First-principles data

At the r2SCAN ΔSCF on HSE06 geometries level, an added Sb atom (bonded to 3 O at 1.92 to 1.98 Å; 3.0 Å into the amorphous SiO2 from the interface) at a Si dangling bond (backed by three O) with Sb in place of the Si (charge 0; 3.0 Å into the amorphous SiO2 from the interface) in a stack of Si(001)–SiO2 interface (remark: atoms' shifts narrowly missed their lab check; one small model of the interface; a final state kept from drawing electrons into an empty level) shows a difference of the Sb 3d binding energy from that of gaseous SbH3 (the solid's counted from the valence band maximum of Si, and the gas's from the vacuum level) of -4.70 eV.